DFT results

According to r2SCAN+rVV10, a vdW stack of 6 MoSe₂ monolayers in AbA/BcB/CaC/AbA/BcB/CaC registry (registry given bottom first, anions in caps) has a fixed lattice constant (a = a_monolayer) of 3.302 Å, a potential step (top vacuum minus bottom vacuum) of -249.6 mV and a vertical electric polarisation P_2D (upwards taken as positive) of -2.210 pC/m.

At the rev-vdW-DF2 level, a 4-monolayer-thick WSe₂ film stacked AbA/BcB/CbC/AcA from bottom to top (registry given bottom first, anions in caps) (remark: not checked against measurements) shows a fixed lattice constant (a = a_monolayer) of 3.299 Å, an areal binding energy per interlayer interface of 22.66 meV/Å², a potential step (top vacuum minus bottom vacuum) of 0.0 mV and a vertical electric polarisation P_2D (upwards taken as positive) of 0.000 pC/m.

At the DFT-LDA level, a 5-layer stack of MoS2 in AbA BaB AbA BaB AbA stacking (sites lettered from the bottom, anions in capitals) (remark: not checked against measurements) shows a fixed lattice constant (a = a_monolayer) of 3.120 Å, a potential step (top vacuum minus bottom vacuum) of 0.0 mV and a vertical electric polarisation P_2D (upwards taken as positive) of 0.000 pC/m.

At the DFT-LDA level, a stack of α-In2Se3-type Ga2Se3 (fourfold side down), α-In2Se3-type Ga2Se3 (fourfold side down) and α-In2Se3-type Ga2Se3 (fourfold side up) (bottom to top) in AbBcA BaAcB AcBbA stacking (registry given bottom first, anions in caps) (remark: not checked against measurements) shows a fixed lattice constant (a = a_monolayer) of 3.736 Å.

According to rev-vdW-DF2, a 3-layer stack of InSe in AbbA CaaC AbbA stacking (registry given bottom first, anions in caps) (remark: not checked against measurements) has a fixed lattice constant (a = a_monolayer) of 4.035 Å, an areal binding energy per interlayer interface of 15.86 meV/Å², a potential step (top vacuum minus bottom vacuum) of 0.0 mV and a vertical electric polarisation P_2D (upwards taken as positive) of 0.000 pC/m.

According to rev-vdW-DF2, a 3-layer stack of BN in Ab Ba Ab stacking (registry given bottom first, anions in caps) (remark: not checked against measurements) has a fixed lattice constant (a = a_monolayer) of 2.509 Å, an areal binding energy per interlayer interface of 20.69 meV/Å², a potential step (top vacuum minus bottom vacuum) of 0.0 mV and a vertical electric polarisation P_2D (upwards taken as positive) of 0.000 pC/m.

At the rev-vdW-DF2 level, bilayer ZrSe₂ in antiparallel alignment as it slides from the AbC AcB to the AbC BaC configuration (ε_xx = ε_yy = +2%, atomic planes listed from the bottom, A/B/C for anions and a/b/c for cations) (remark: not checked against measurements) shows a fixed lattice constant (a = (1 + ε)a_monolayer at the applied strain ε) of 3.844 Å, a shift in the vacuum electrostatic potential step, Δ(V_above − V_below) of -140.2 mV, an out-of-plane 2D switchable polarisation (magnitude of ΔP_z/2) of 0.621 pC/m, a monolayer 2D elastic constant C11 of 59.4 N/m and a monolayer 2D elastic constant C12 of 8.8 N/m.

According to DFT-LDA, a 5-layer stack of WS2 in AbA BcB CbC BcB AbA stacking (registry given bottom first, anions in caps) (remark: not checked against measurements) has a fixed lattice constant (a = a_monolayer) of 3.131 Å, a potential step (top vacuum minus bottom vacuum) of 0.0 mV and a vertical electric polarisation P_2D (upwards taken as positive) of 0.000 pC/m.

At the optB86b-vdW level, an antiparallel bilayer of SnS2 sliding from AbC AcB to AbC BaC stacking (at +4% biaxial strain, sites lettered from the bottom, anions in capitals) (remark: not checked against measurements) shows a fixed lattice constant (a = (1 + ε)a_monolayer at the applied strain ε) of 3.816 Å, a shift in the vacuum electrostatic potential step, Δ(V_above − V_below) of -68.0 mV, an out-of-plane 2D switchable polarisation (magnitude of ΔP_z/2) of 0.301 pC/m, a monolayer 2D elastic constant C11 of 51.7 N/m and a monolayer 2D elastic constant C12 of 10.5 N/m.

At the r2SCAN+rVV10 level, monolayer WSe₂ sandwiched between two MoSe₂ monolayers in the AbA BaB AbA configuration (site letters run upward, cations lowercase and anions uppercase, layers constrained to equal in-plane lattice constants) (remark: not checked against measurements) shows a lattice constant of 3.303 Å, an ε_biax(MoSe₂ layer) of 0.01 %, an ε_biax(WSe₂ layer) of -0.02 %, an areal binding energy per interlayer interface of 22.08 meV/Å², a potential step (top vacuum minus bottom vacuum) of 0.0 mV and a vertical electric polarisation P_2D (upwards taken as positive) of 0.000 pC/m.

At the r2SCAN+rVV10 level, an antiparallel bilayer of HfS2 sliding from AbC AcB to AbC BaC stacking (at +4% biaxial strain, sites lettered from the bottom, anions in capitals) (remark: not checked against measurements) shows a fixed lattice constant (a = (1 + ε)a_monolayer at the applied strain ε) of 3.772 Å, a shift in the vacuum electrostatic potential step, Δ(V_above − V_below) of 9.2 mV, an out-of-plane 2D switchable polarisation (magnitude of ΔP_z/2) of 0.041 pC/m, a layer-layer binding energy of 14.99 meV/Å², a sliding activation barrier E_a of 13.17 meV per unit cell and an area-normalised energy barrier to interlayer sliding of 1.069 meV/Å².

At the DFT-LDA level, a 4-layer stack of H-MoTe2 in AbA CaC AcA CaC stacking (sites lettered from the bottom, anions in capitals) (remark: not checked against measurements) shows a fixed lattice constant (a = a_monolayer) of 3.465 Å, a potential step (top vacuum minus bottom vacuum) of 69.2 mV and a vertical electric polarisation P_2D (upwards taken as positive) of 0.613 pC/m.

According to DFT-LDA, trilayer MoS₂–WS₂–WS₂ stacked AbA–BaB–AbA from the bottom up (site letters run upward, cations lowercase and anions uppercase, layers constrained to equal in-plane lattice constants) (remark: not checked against measurements) has a lattice constant of 3.127 Å, a potential step (top vacuum minus bottom vacuum) of 40.7 mV and a vertical electric polarisation P_2D (upwards taken as positive) of 0.360 pC/m.

At the DFT-LDA level, 3L GaS (AbbA BccB CaaC) (registry given bottom first, anions in caps) (remark: not checked against measurements) shows a fixed lattice constant (a = a_monolayer) of 3.532 Å, a potential step (top vacuum minus bottom vacuum) of -46.3 mV and a vertical electric polarisation P_2D (upwards taken as positive) of -0.410 pC/m.

According to optB86b-vdW, bilayer HfSe₂ in antiparallel alignment as it slides from the AbC AcB to the AbC BaC configuration (ε_xx = ε_yy = -4%, atomic planes listed from the bottom, A/B/C for anions and a/b/c for cations) (remark: not checked against measurements) has a fixed lattice constant (a = (1 + ε)a_monolayer at the applied strain ε) of 3.579 Å, a monolayer 2D elastic constant C11 of 87.5 N/m and a monolayer 2D elastic constant C12 of 23.7 N/m.

According to rev-vdW-DF2, an α-In₂Se₃ homobilayer (both tetrahedrally coordinated sides at the interface) switching from AcBbA BcCaB to AcBbA CaAbC by interlayer sliding (ε_xx = ε_yy = +4%, atomic planes listed from the bottom, A/B/C for anions and a/b/c for cations) (remark: not checked against measurements) has a fixed lattice constant (a = (1 + ε)a_monolayer at the applied strain ε) of 4.219 Å, a shift in the vacuum electrostatic potential step, Δ(V_above − V_below) of -38.3 mV, an out-of-plane 2D switchable polarisation (magnitude of ΔP_z/2) of 0.170 pC/m, a monolayer 2D elastic constant C11 of 49.0 N/m and a monolayer 2D elastic constant C12 of 18.3 N/m.